Computed values

LaYMn2Ru2P4 in C222
functional: r2SCAN
mean distance from Y to its 22 nearest neighbours: 3.351 Å